Simulation summary

* Ag5NiSn2 in Pmmn: PET-OMat-S (machine-learned potential) volume 18.3 A^3/atom